[AM05+U] PbCaFeTaO6 [F-43m]: largest atomic spin magnetic moment = 4.291 Bohr magnetons